DFT results

| formula | method | remark | thermochemical reaction threshold ΔE(0 K) [eV] |
|---|---|---|---|
| Cl⁻ + MoCl4(NiPr2)⁺ ion-pair channel of gas-phase MoCl5(NiPr2) under electron impact | r2SCAN-D4//ωB97X-D3(BJ) | not checked against measurements | 5.45 |
| the gas-phase ion-pair formation e⁻ + Fe(CO)4(N2) → Fe(CO)4⁻ + N2⁺ + e⁻ | B2GP-PLYP-D3(BJ)//ωB97X-D3(BJ) | not checked against measurements; the double hybrid and the other functionals disagree; spin-contaminated | 15.43 |
| heterolytic Nb–tBu cleavage of gas-phase Nb(tBu)F4 by electron impact, yielding NbF4⁻ and the tert-butyl cation with the electron scattered | PBE0-D3(BJ)//ωB97X-D3(BJ) | not checked against measurements | 7.27 |
| electron-impact ion-pair formation from gas-phase Sc(OAc)3 yielding Sc(OAc)2⁺ and OAc⁻ | B2GP-PLYP-D3(BJ)//ωB97X-D3(BJ) | not checked against measurements | 8.27 |